Calculated properties

Compound	Symmetry	Method	Net magnetic moment [μB per atom]
ZrTiC	Pmmn, orthorhombic	r2SCAN	0.0